First-principles data

With r²SCAN+U, we obtain for CdMn3O4 (space group P-43m) a magnetisation with non-collinear order allowed of 0.00 T and a net magnetic moment per magnetic atom with unconstrained spin directions of 0.00 Bohr magnetons.
With LDA, we obtain for Mn3Ga (space group No. 221) a magnetisation with non-collinear order allowed of 0.00 T and a stabilisation of the most favourable collinear or non-collinear magnetic structure with respect to FM of 128 meV per magnetic atom.
With r²SCAN+U, we obtain for MnFeIn2O6 (space group No. 157) a magnetisation with non-collinear order allowed of 0.00 T and a net magnetic moment per magnetic atom with unconstrained spin directions of 0.00 Bohr magnetons.
With r²SCAN+U+rVV10, we obtain for Fe9(OH)27·5H2O (space group P1) a magnetisation with non-collinear order allowed of 0.00 T and a net magnetic moment per magnetic atom with unconstrained spin directions of 0.00 Bohr magnetons.
With r²SCAN+U, we obtain for Li2Mn3GeO6 (space group No. 162) a magnetisation with non-collinear order allowed of 0.00 T and a net magnetic moment per magnetic atom with unconstrained spin directions of 0.00 Bohr magnetons.
Calculations on HTB-FeF3 (space group Cmcm) with r²SCAN+U yield a magnetisation with non-collinear order allowed of 0.00 T and a net magnetic moment per magnetic atom with unconstrained spin directions of 0.00 Bohr magnetons.
With r²SCAN+U, we obtain for Na2Mn3SiO6 (space group No. 162) a magnetisation with non-collinear order allowed of 0.00 T and a net magnetic moment per magnetic atom with unconstrained spin directions of 0.00 Bohr magnetons.
Calculations on Fe4In2O9 (space group R-3c) with r²SCAN+U yield a magnetisation with non-collinear order allowed of 0.22 T and a net magnetic moment per magnetic atom with unconstrained spin directions of 0.82 Bohr magnetons.
Calculations on CaMn3O4 (space group I-42m) with r2SCAN yield a magnetisation with non-collinear order allowed of 0.07 T and a net magnetic moment per magnetic atom with unconstrained spin directions of 0.22 Bohr magnetons.
With r²SCAN+U, we obtain for MnOs2O6 (space group No. 162) a magnetisation with non-collinear order allowed of 0.13 T and a net magnetic moment per magnetic atom with unconstrained spin directions of 0.38 Bohr magnetons.
With r²SCAN+rVV10, we obtain for CsTlFe2O4 (space group No. 1) a magnetisation with non-collinear order allowed of 0.00 T and a net magnetic moment per magnetic atom with unconstrained spin directions of 0.00 Bohr magnetons.